DFT-r2SCAN gives an O atom (bonded to 1 In, 2 Ga and 1 Zn; 3.74 Å from the defect) at an O vacancy (charge +2; the missing O was bonded to 3 Ga; nearest metals Ga at 1.6 Å, Ga at 2.1 Å, Ga at 2.7 Å, Ga at 2.7 Å and In at 3.2 Å) in amorphous InGaZnO4 cooled from the melt at 3 K/ps (remark: not checked against measurements; a learned potential made the glass; includes a lasting rearrangement of the glass; without the cell's charged background, about 0.2 eV higher per unit of positive charge; with the core hole its sign may differ) an initial-state O 1s core-level binding energy shift relative to the O average in the defect-free film of 0.22 eV and an O 1s binding energy shift without final-state effects, relative to the same atom in the absence of the defect of -0.17 eV.

DFT-r2SCAN gives an O atom (bonded to 3 In and 1 Ga; 3.62 Å from the defect) at interstitial H (charge -1; as a hydroxyl; nearest metals In at 2.5 Å, In at 2.5 Å, In at 2.6 Å, In at 2.8 Å and In at 3.2 Å) in amorphous In-Ga oxide (In:Ga = 3:1) (remark: not checked against measurements; a learned potential made the glass; metals trap two of the electrons, and in HSE06 such forms are almost never as stable as charge +1; includes a lasting rearrangement of the glass; without the cell's charged background, about 0.2 eV higher per unit of positive charge; with the core hole its sign may differ) an initial-state O 1s core-level binding energy shift relative to the O average in the defect-free film of 0.07 eV and an O 1s binding energy shift without final-state effects, relative to the same atom in the absence of the defect of 0.07 eV.

DFT-r2SCAN gives an O atom (bonded to 1 In and 2 Ga; to 1 In, 2 Ga and 1 Zn without the defect; 3.04 Å from the defect) at interstitial H (charge -1; as a hydroxyl; nearest metals Zn at 2.3 Å, Zn at 2.4 Å, In at 2.6 Å, Ga at 2.6 Å and Ga at 2.7 Å) in amorphous indium gallium zinc oxide with an atomic ratio of In:Ga:Zn = 2:3:1 (remark: not checked against measurements; a learned potential made the glass; metals trap two of the electrons, and in HSE06 such forms are almost never as stable as charge +1; includes a lasting rearrangement of the glass; without the cell's charged background, about 0.2 eV higher per unit of positive charge; with the core hole its sign may differ) an initial-state O 1s core-level binding energy shift relative to the O average in the defect-free film of -0.53 eV and an O 1s binding energy shift without final-state effects, relative to the same atom in the absence of the defect of -1.09 eV.

DFT-r2SCAN predicts that an O atom (bonded to 2 Ga; to 3 Ga without the defect; 2.84 Å from the defect) at an O vacancy (charge 0; the missing O was bonded to 3 Ga; nearest metals Ga at 1.4 Å, Ga at 1.7 Å, Ga at 2.3 Å, Ga at 3.3 Å and Ga at 3.4 Å) in amorphous Ga2O3 (remark: not checked against measurements; a learned potential made the glass; includes a lasting rearrangement of the glass; with the core hole its sign may differ) has an initial-state O 1s core-level binding energy shift relative to the O average in the defect-free film of -0.60 eV and an O 1s binding energy shift without final-state effects, relative to the same atom in the absence of the defect of -0.46 eV.

DFT-r2SCAN predicts that an O atom (bonded to 1 In and 2 Ga; 2.84 Å from the defect) at an O vacancy (charge +2; the missing O was bonded to 1 In and 2 Ga; nearest metals In at 1.8 Å, Ga at 2.2 Å, Ga at 2.5 Å, In at 3.2 Å and Ga at 3.5 Å) in amorphous indium gallium zinc oxide with an atomic ratio of In:Ga:Zn = 1:4:1 (remark: not checked against measurements; a learned potential made the glass; includes a lasting rearrangement of the glass; without the cell's charged background, about 0.2 eV higher per unit of positive charge; with the core hole its sign may differ) has an initial-state O 1s core-level binding energy shift relative to the O average in the defect-free film of -0.29 eV and an O 1s binding energy shift without final-state effects, relative to the same atom in the absence of the defect of 0.20 eV.

DFT-r2SCAN predicts that an O atom (bonded to 3 Zn; 3.21 Å from the defect) at an O vacancy (charge 0; the missing O was bonded to 4 Zn; nearest metals Zn at 1.6 Å, Zn at 1.7 Å, Zn at 1.8 Å, Zn at 2.0 Å and Zn at 3.4 Å) in indium zinc oxide (amorphous, 1 In per 5 Zn) (remark: not checked against measurements; a learned potential made the glass; with the core hole its sign may differ) has an initial-state O 1s core-level binding energy shift relative to the O average in the defect-free film of -0.37 eV and an O 1s binding energy shift without final-state effects, relative to the same atom in the absence of the defect of 0.11 eV.

DFT-r2SCAN gives an O atom (bonded to 3 In; 2.47 Å from the defect) at an O vacancy holding one H (charge -1; as H on metal; the missing O was bonded to 4 In; nearest metals In at 1.7 Å, In at 2.4 Å, In at 2.5 Å, In at 2.5 Å and Zn at 2.8 Å) in indium zinc oxide (amorphous, 2 In per 1 Zn) (remark: not checked against measurements; a learned potential made the glass; it may ionize in a larger cell; metals trap two of the electrons, and in HSE06 such forms are almost never as stable as charge +1; includes a lasting rearrangement of the glass; without the cell's charged background, about 0.2 eV higher per unit of positive charge; with the core hole its sign may differ) an initial-state O 1s core-level binding energy shift relative to the O average in the defect-free film of -0.63 eV and an O 1s binding energy shift without final-state effects, relative to the same atom in the absence of the defect of 0.20 eV.

DFT-r2SCAN gives an O atom (neighbours Ga at 1.84 Å (which has 4 O), Zn at 1.95 Å (4 O), Zn at 1.98 Å (5 O), Zn at 2.29 Å (4 O); 3.01 Å from the defect) at interstitial H (charge -1; as H on metal; nearest metals Zn at 1.6 Å, Zn at 1.7 Å, In at 2.9 Å, In at 2.9 Å and Zn at 3.0 Å) in amorphous indium gallium zinc oxide with an atomic ratio of In:Ga:Zn = 1:1:4 (remark: not checked against measurements; a learned potential made the glass; usually not the lowest form at this charge; without the cell's charged background, about 0.2 eV higher per unit of positive charge; with the core hole its sign may differ) an initial-state O 1s core-level binding energy shift relative to the O average in the defect-free film of 0.26 eV and an O 1s binding energy shift without final-state effects, relative to the same atom in the absence of the defect of 0.18 eV.

DFT-r2SCAN predicts that an O atom (bonded to 3 In; 3.57 Å from the defect) at an O vacancy holding one H (charge +1; as H on metal; the missing O was bonded to 2 In and 1 Ga; nearest metals In at 1.8 Å, In at 2.2 Å, Ga at 2.8 Å, In at 3.2 Å and In at 3.6 Å) in amorphous indium gallium zinc oxide with an atomic ratio of In:Ga:Zn = 10:1:1 (remark: not checked against measurements; a learned potential made the glass; without the cell's charged background, about 0.2 eV higher per unit of positive charge; with the core hole its sign may differ) has an initial-state O 1s core-level binding energy shift relative to the O average in the defect-free film of -0.06 eV and an O 1s binding energy shift without final-state effects, relative to the same atom in the absence of the defect of 0.07 eV.

DFT-r2SCAN gives an O atom (bonded to 3 Ga; 3.65 Å from the defect) at an O vacancy (charge +2; the missing O was bonded to 1 In and 2 Ga; nearest metals Ga at 1.7 Å, Ga at 2.3 Å, In at 2.5 Å, Ga at 3.0 Å and Ga at 3.2 Å) in amorphous In-Ga oxide (In:Ga = 1:5) (remark: not checked against measurements; a learned potential made the glass; without the cell's charged background, about 0.2 eV higher per unit of positive charge; with the core hole its sign may differ) an initial-state O 1s core-level binding energy shift relative to the O average in the defect-free film of 0.44 eV and an O 1s binding energy shift without final-state effects, relative to the same atom in the absence of the defect of -0.19 eV.

DFT-r2SCAN gives an O atom (bonded to 1 In and 2 Ga; 2.89 Å from the defect) at an O vacancy (charge +2; the missing O was bonded to 1 In and 2 Ga; nearest metals Ga at 1.9 Å, Ga at 2.1 Å, In at 2.4 Å, In at 3.4 Å and In at 3.6 Å) in indium gallium oxide (amorphous, 1 In per 1 Ga) (remark: not checked against measurements; a learned potential made the glass; without the cell's charged background, about 0.2 eV higher per unit of positive charge; with the core hole its sign may differ) an initial-state O 1s core-level binding energy shift relative to the O average in the defect-free film of 0.28 eV and an O 1s binding energy shift without final-state effects, relative to the same atom in the absence of the defect of 0.34 eV.

DFT-r2SCAN predicts that an O atom (bonded to 2 Ga and 1 Zn; 3.97 Å from the defect) at an O vacancy (charge 0; the missing O was bonded to 1 Ga and 2 Zn; nearest metals Ga at 1.5 Å, Zn at 1.5 Å, Zn at 2.1 Å, Ga at 3.2 Å and Zn at 3.4 Å) in gallium zinc oxide (amorphous, 1 Ga per 2 Zn) (remark: not checked against measurements; a learned potential made the glass; with the core hole its sign may differ) has an initial-state O 1s core-level binding energy shift relative to the O average in the defect-free film of -0.22 eV and an O 1s binding energy shift without final-state effects, relative to the same atom in the absence of the defect of -0.11 eV.

DFT-r2SCAN gives an O atom (bonded to 3 Ga; 3.72 Å from the defect) at interstitial H (charge -1; as a hydroxyl; nearest metals Ga at 2.5 Å, Zn at 2.5 Å, Ga at 2.5 Å, Ga at 2.7 Å and Ga at 2.8 Å) in gallium zinc oxide (amorphous, 2 Ga per 1 Zn) (remark: not checked against measurements; a learned potential made the glass; metals trap two of the electrons; without the cell's charged background, about 0.2 eV higher per unit of positive charge; with the core hole its sign may differ) an initial-state O 1s core-level binding energy shift relative to the O average in the defect-free film of 0.49 eV and an O 1s binding energy shift without final-state effects, relative to the same atom in the absence of the defect of -0.08 eV.

DFT-r2SCAN predicts that an O atom (bonded to 1 Ga and 3 Zn; 3.84 Å from the defect) at an O vacancy holding two H (charge 0; as two H on metals; the missing O was bonded to 4 Zn; nearest metals Zn at 1.8 Å, Zn at 2.1 Å, Zn at 2.4 Å, Zn at 2.8 Å and Ga at 3.4 Å) in amorphous indium gallium zinc oxide with an atomic ratio of In:Ga:Zn = 1:3:6 (remark: not checked against measurements; a learned potential made the glass; with the core hole its sign may differ) has an initial-state O 1s core-level binding energy shift relative to the O average in the defect-free film of 0.45 eV and an O 1s binding energy shift without final-state effects, relative to the same atom in the absence of the defect of 0.05 eV.

DFT-r2SCAN predicts that an O atom (bonded to 2 In and 1 Ga; 3.57 Å from the defect) at an O vacancy (charge +2; the missing O was bonded to 2 In and 2 Zn; nearest metals Zn at 1.8 Å, In at 2.3 Å, In at 2.3 Å, Zn at 2.8 Å and Ga at 3.3 Å) in amorphous indium gallium zinc oxide with an atomic ratio of In:Ga:Zn = 1:1:2 (remark: not checked against measurements; a learned potential made the glass; without the cell's charged background, about 0.2 eV higher per unit of positive charge; with the core hole its sign may differ) has an initial-state O 1s core-level binding energy shift relative to the O average in the defect-free film of 0.37 eV and an O 1s binding energy shift without final-state effects, relative to the same atom in the absence of the defect of 0.20 eV.

DFT-r2SCAN gives an O atom (bonded to 1 In and 2 Zn; 3.86 Å from the defect) at interstitial H (charge -1; as a hydroxyl; nearest metals Zn at 2.3 Å, In at 2.4 Å, Zn at 2.5 Å, Zn at 2.6 Å and In at 3.1 Å) in indium zinc oxide (amorphous, 1 In per 2 Zn) (remark: not checked against measurements; a learned potential made the glass; it may ionize in a larger cell; metals trap two of the electrons, and in HSE06 such forms are almost never as stable as charge +1; includes a lasting rearrangement of the glass; without the cell's charged background, about 0.2 eV higher per unit of positive charge; with the core hole its sign may differ) an initial-state O 1s core-level binding energy shift relative to the O average in the defect-free film of -0.61 eV and an O 1s binding energy shift without final-state effects, relative to the same atom in the absence of the defect of -0.09 eV.